compound & space group & system & functional & calculated VBM–CBM gap [eV] \\
\hline
Be2Cl3I & Cm & - & CAM-B3LYP & 9.33 \\
SrThBr6 & R-3 & -2% biaxial strain in the (0001) plane & B1WC & 5.40 \\
AlCu$_3$Ni$_2$ & P6/mmm, #191 & - & hybrid DFT (HSE06) & 0.00 \\
IrMg$_2$Ni & Fm$\bar{3}$m, #225 & - & SCAN+rVV10 & 0.00 \\